DFT results

| formula | system | theory | remark | shortest Cu-Si distance from the solute [Å] | shortest Cu-Ni distance from the solute [Å] | QTAIM charge of the Cu solute [e] | Voronoi volume V_V of solute Cu [Å³] |
|---|---|---|---|---|---|---|---|
| Cu substituting for Ni at the coincidence interface of Si-terminated NiSi2(111) with N-terminated TiN(111) | most stable site, one solute atom per 0.88 nm², matched at 7:12 surface cells, rotated by 10.9°, TiN strained by -2.8% and -2.8% | DFT-r2SCAN | an idealized interface, with no sites tried inside the TiN | 2.18 | 2.46 | -0.41 | 12.4 |